Calculated properties

We ran SevenNet-l3i5 (machine-learned potential) on Hf2ZrSnS8 (R3m) and found that its elastic modulus C44 is 26.44 GPa, its Hill-averaged Poisson ratio is 0.335, its isotropic aggregate V_P is 4.185 km s⁻¹, its transverse wave speed c_T in a polycrystalline solid is 2.087 km s⁻¹ and its Debye temperature (elastic) is 252.4 K. When AlMgNi6C2 (P4/mmm) (pressure: 10 GPa) is calculated with PBE, the dilatation ΔV/V is -4.633 %.